1. α-cristobalite SiO₂(101) slab bearing 4.9 single silanols (≡Si-OH) per square nanometer of surface, band of the O-H stretch of hydrogen-bonded OH bonded to Si (the lower in wavenumber of 2 such; one mode per cell) at the reacting site after the step O-HfCl3* + glycol → O-HfCl2(OCH2CH2OH)* + HCl (earlier: HfCl4 binds at O-H and loses Cl as HCl), slab model with a cell area of 1.6 nm²: r²SCAN+rVV10 (remark: such values missed their lab check in r2SCAN+rVV10; the product may have lower forms) harm. freq. 3261 cm-1, ν̃_harm with H replaced by ²H 2379 cm-1